First-principles data

Calculations on ordered Ag4Al0.5Ga2.5 (space group Pm, no. 6) with r2SCAN yield a density of states within about 0.4 eV of the Fermi energy of 0.278 states/eV per atom and a mixing enthalpy with respect to R3m Ag4Al3 and R3m Ag4Ga3 of 1.398 meV per atom.
Calculations on NbPd5 (space group C2/m) with optB88-vdW yield a density of states within about 0.4 eV of the Fermi energy of 0.826 states/eV per atom.